According to WC, a sheet of Sn3S2Te2Se2 has a calculated energy band gap of 0.47 eV.

At the revPBE+D3(BJ) level, a (010) film of SrCl2 (about 13 Å thick, with F for the outermost Cl) shows an ionization potential of 6.34 eV.

According to PBEsol, W2MoSi3Ge3 (space group C2) has an excess enthalpy over a mechanical mixture of C222 W2MoSi6 and C222 W2MoGe6 of 30.84 meV per atom.

According to HSEsol, Al2NP(11-20) surface (space group P3m1) (6.9 Å thick) has a calculated minimum direct energy gap of 2.363 eV.

According to SCAN, a neutral Te monovacancy (site 1 of 3) in WMoSeTe3 (space group P3m1) (calculated in a cell of 24 atoms) has a calculated largest Eg near the Fermi energy of 0.305 eV and a calculated highest occupied to lowest unoccupied eigenvalue gap of 0.305 eV.

At the r2SCAN level, In3As2Sb (space group P1) shows a lattice constant a of 4.421 Å, a cell length b of 7.685 Å and a unit-cell parameter c of 11.71 Å.

According to PBEsol, ScInAlN3 (space group P3m1) has a formation energy of -1.01 eV/atom.

According to LDA, a neutral C monovacancy in ZnCdC2O6 (space group R-3) (calculated in a cell of 40 atoms) has a calculated largest Eg near the Fermi energy of 1.795 eV and a calculated highest occupied to lowest unoccupied eigenvalue gap of 0.000 eV.